- CCr2Si2Y2 (C2/m): r²SCAN stiffness matrix element C11 216 GPa, stiffness matrix element C12 50.6 GPa, stiffness matrix element C13 57.0 GPa, stiffness matrix element C22 168 GPa, stiffness matrix element C23 74.8 GPa, stiffness matrix element C33 204 GPa
- InLa5Te4 (I4/m): r2SCAN+rVV10 stiffness matrix element C11 123 GPa, stiffness matrix element C12 30.1 GPa, stiffness matrix element C13 12.8 GPa, stiffness matrix element C33 145 GPa, stiffness matrix element C44 15.3 GPa, stiffness matrix element C66 32.3 GPa